tetragonal SrAu2Se4 [I41/a, no. 88]
functional: MACE-MPA-0 (machine-learned potential)
ΔEf: -0.6 eV atom⁻¹

orthorhombic TiMoCu6 [Pmm2, no. 25]
functional: r2SCAN meta-GGA
ΔEf: 0.1 eV atom⁻¹

orthorhombic NbNF [Pmn21, no. 31]
functional: TPSS
remark: doubtful: it includes the strain energy of another functional's geometry
ΔEf: -1.6 eV atom⁻¹

Al6S7 [P21/m]
functional: DFT (PBE)
remark: doubtful: it includes the strain energy of another functional's geometry
ΔEf: -0.8 eV atom⁻¹

cubic BaSrZrHfO6 [F-43m, no. 216]
functional: DFT-LDA
remark: doubtful: it includes the strain energy of another functional's geometry
ΔEf: -3.7 eV atom⁻¹

orthorhombic Ba2TiRuO6 [Amm2, no. 38]
functional: DFT (PBE)
ΔEf: -2.4 eV atom⁻¹

K5Cl3Br2 [Immm]
functional: DFT (PBEsol)
ΔEf: -1.9 eV atom⁻¹

In2Ga3P5 [R3m]
functional: PET-OMat-S (machine-learned potential)
ΔEf: -0.3 eV atom⁻¹

hexagonal Au2HgSn [P-6m2, no. 187]
functional: MACE-MPA-0 (machine-learned potential)
ΔEf: -0.1 eV atom⁻¹

orthorhombic In3PAs2 [Cmc21, no. 36]
functional: optB86b-vdW
remark: doubtful: it includes the strain energy of another functional's geometry
ΔEf: -0.2 eV atom⁻¹

alpha-lithium metaborate
functional: WC
remark: doubtful: it includes the strain energy of another functional's geometry
ΔEf: -2.4 eV atom⁻¹
experimental value: formation enthalpy -1032.2 kJ/mol, or -2.6745 eV/atom (298.15 K)

hexagonal WTaP2I2 [P-6m2, no. 187]
functional: rev-vdW-DF2
ΔEf: 0.2 eV atom⁻¹